crystal  space group  case  method  remark  transverse orbital magnetoresistance Δρ/ρ at Bλ = 100 T nm (averaged over three axes) [%]  transverse orbital magnetoresistance Δρ/ρ at Bλ = 1000 T nm (averaged over three axes) [%]  longitudinal orbital MR (three-axis average, field × mean free path = 100 T nm) [%]  longitudinal orbital MR (three-axis average, field × mean free path = 1000 T nm) [%]
rhombohedral AgInSe2  R-3m  geometry optimized at the r²SCAN level  r²SCAN + Boltzmann transport with a constant mean free path  not checked against measurements; it has a gap, or nearly one, in some functional, so may be no metal; the lattice has imaginary phonons at 295 K in one or more functionals  4.1  230  1.9  41
Cu3Sn  P63/mmc  r2SCAN structure  r²SCAN+SOC + Boltzmann transport with a constant mean free path  not checked against measurements  2.8  55  1.3  26